[r2SCAN+rVV10] InSnO₂F in P4mm: field gradient Vzz (O) = -1.79 ×10²¹ V/m², field gradient's asymmetry (O) = 1, quadrupole coupling size (O) = 1.11 MHz, highest NQR line (O) = 0.293 MHz, field gradient Vzz (F) = 8.84 ×10²¹ V/m², field gradient's asymmetry (F) = 0.00
[r2SCAN+rVV10] KTlPuBr₆ in P3̄1c: sizes of spin moments (with spin-orbit coupling, Pu) = 3.83 μB, net spin moment (with spin-orbit coupling) = 3.86 μB per formula unit
[r²SCAN] Sc₆SiAs₂Te₃ in C2/m: shear modulus = 50.6 GPa, Young's modulus = 125 GPa, Poisson ratio = 0.23, density = 5.00 g/cm³, hydrostatic bulk modulus = 76.8 GPa, universal anisotropy index = 0.42
[GW (G0W0 from r2SCAN)] boron oxide-II: calculated band gap = 12.1 eV [observed: B2O3 (amorphous): optical gap = 7.2 eV]